First-principles data

* first transition state in the aqueous cleavage of the Hf-O bond of HfF3-OSi(OH)3 (a cluster model of a silicate of Hf) by HCl, 3 further explicit waters, etchant at 1 mol/L, its parts already together, a path on which the metal first binds the new group; at this point: Hf-Cl forms: B3LYP-D4/C-PCM Hf-O distance (bond to the leaving group) 2.019 Å
* the first intermediate in the aqueous cleavage of the Hf-O bond of Hf(OH)3-OHf(OH)3 (a cluster model of HfO2) by HF2⁻, 4 further explicit waters, etchant at 1 mol/L, a path on which the metal first binds the new group; at this point: with the bond whole and a new group other than water on the metal: B3LYP-D4/C-PCM Hf-O distance (bond to the leaving group) 2.146 Å, Hf-F distance (new bond) 2.008 Å, angle between the new bond and the bond to the leaving group 169 degrees